First-principles data

| compound | symmetry | case | theory | result |
|---|---|---|---|---|
| HfZrSnSe6 | P3m1 | at 1.5 GPa | PBEsol | lattice parameter a 4.719 Å; lattice parameter c 11.07 Å; ρ_calc 6.708 g/cm^3; mean distance to the closest neighbouring atom 2.708 Å; shortest Zr–neighbor distance in the first coordination shell 2.591 Å; first-shell Zr bond distance (max.) 2.844 Å |
| trigonal Ge3TeS3Se2 | P3m1, trigonal | - | HSE06+D3(BJ) | density of states within about 0.2 eV of the Fermi energy 0.241 states/eV per atom |